Pt₄FeAl₃ intermetallic [P3m1, No. 156]
functional: MACE-MPA-0 (machine-learned potential)
remark: without LO-TO splitting
ω_max(Γ): 365 cm⁻¹

hafnium titanium oxide HfTiO₄ [I4̄m2, No. 119], +2.4% biaxial strain parallel to (001), zero out-of-plane strain
functional: GW (G₀W₀@PBE)
calculated direct band gap: 4.130 eV

InGaPAs [P3m1, No. 156], under biaxial strain of -1.6% in the (0001) plane
functional: DFT-r2SCAN
calculated direct band gap: 0.333 eV

magnesium cadmium mercury telluride MgCd₂HgTe₄ [Pm, No. 6], applied [010]–[100] shear of +2.25%
functional: HSE06@PBE
calculated direct band gap: 1.356 eV

WMo3 [Cmmm], -3% uniaxial strain along [010]
functional: DFT-r2SCAN
near-Fermi-level density of states (DOS, window half-width ≈ 0.2 eV): 0.555 states/eV per atom
axial stress under uniaxial loading (tensile positive): -9.192 GPa

cubic perovskite YAlO₃, pressurized to 10 GPa
functional: DFT-PBE
calculated direct band gap: 3.495 eV

fcc Cu
functional: DFT-PBE
bulk modulus: 141 GPa
experiment: bulk modulus = 140 GPa (cold-drawn)

TiSiC₂ [P6₃mc, No. 186], in the unit cell of HfSiC₂
functional: DFT-PBEsol
calculated band gap: 1.08 eV

Mg₈S₇Se [P3m1, No. 156], uniaxially strained by +1% along [11̄00]
functional: DFT-PBE
average volume per atom: 23.6 Å^3/atom

In₂GaAlS₅O [Cm, No. 8], uniaxially strained by -3.6% along [010]
functional: optB88-vdW
remark: doubtful
orientationally averaged effective hole mass (harmonic average): 0.611 m_e

NiCu intermetallic [Pm3̄m, No. 221]
functional: DFT-PBE
average band velocity magnitude at E_F: 2.122 10⁵ m/s
largest atomic spin magnetic moment: 0.176 μB
total energy with respect to the P6̄m2 structure: 58.44 meV per atom

Ga₄AlP₂Bi₃ [R3m, No. 160]
functional: PET-OMat-S (machine-learned potential)
remark: without LO-TO splitting
ω_max(Γ): 398 cm⁻¹

magnesium zinc oxide MgZnO₂ [R3̄m, No. 166], uniaxially strained by +0.5% along [112̄0]
functional: DFT-PBEsol
low-frequency dielectric constant: 16.5

CsCl-type LaZn [Pm-3m], -3% biaxial strain in the (111) plane
functional: DFT-PBEsol
remark: without LO-TO splitting
ω_max(Γ): 142 cm⁻¹

Ni₃MnGeO₇ [P6₃, No. 173]
functional: PBE+U
enthalpy of formation: -1.61 eV per atom

lanthanum ruthenium indium silicide La₂Ru₆InSi₃ [Pmm2, No. 25], uniaxially strained by +1.5% along [001]
functional: DFT-PBEsol
remark: doubtful
energy difference ΔE with respect to the unstrained lattice: 1.062 meV per atom

CuH₄NiO₄ [P1̄, No. 2]
functional: DFT (LDA)
remark: doubtful: it includes the strain energy of another functional's geometry
enthalpy of formation: -0.98 eV per atom

MgCu3O4 [P-43m]
functional: vdW-DF-cx
average volume per atom: 11.5 Å^3/atom

In3AlSbAs3 [Pmm2]
functional: PET-MAD-S 1.6 (machine-learned potential)
remark: without LO-TO splitting
ω_max(Γ): 322 cm⁻¹

Na2H2OSe [Pm]
functional: SevenNet-l3i5 (machine-learned potential)
enthalpy of formation: -0.88 eV per atom

GaAlN2 [R3m]
functional: PET-OMAD-S (machine-learned potential)
enthalpy of formation: -1.04 eV per atom

Hf₈Al₂C₃N₃ [P3̄m1, No. 164]
functional: DFT-PBE
average volume per atom: 14.3 Å^3/atom

In₄PAs₃ [Cmm2, No. 35]
functional: PET-OMAD-S+D3(BJ) (machine-learned potential)
frequency of the lowest Γ-point optical mode (negative values denote imaginary frequencies): 47.68 cm⁻¹

orthorhombic GeSe
functional: optB88-vdW
electron band mass: 0.28 m_e